[LAK] α-Al2O3, v_{Al}× defect, 40-atom cell, O-rich (remark: doubtful: it includes the strain energy of another functional's geometry): formation energy = 4.3 eV
[PET-OMat-S (machine-learned potential)] ordered SrSe0.5S0.5 [P4/mmm, No. 123], (110)-oriented surface, 6.2 Å film: surface energy γ = 0.3 J/m²
[r2SCAN] ordered Ta0.5Nb0.5N [P-6, No. 174], C_{N} defect, 1 in 18: density of states within about 0.4 eV of the Fermi energy = 0.090 states/eV per atom
[HSE06@PBE] zinc-blende GaP: theoretical Eg = 2.2 eV; vs lab value: band gap = 2.26 eV (zinc blende, indirect)
[HSE06] Sn2Ge2Se3Te [Pm, No. 6]: theoretical Eg = 0.8 eV
[revTPSS] WMoTeSSe2 [Pm, No. 6] (remark: doubtful: it includes the strain energy of another functional's geometry): formation energy = -0.6 eV/atom
[SevenNet-l3i5 (machine-learned potential)] Si4GeC3 [P-43m, No. 215]: incompressibility = 106 GPa
[PBE0@PBE] wurtzite ZnO: theoretical widest gap in the density of states around EF = 3.196 eV, theoretical energy gap between occupied and unoccupied states = 3.196 eV; vs lab value: band gap = 3.37 eV (wurtzite)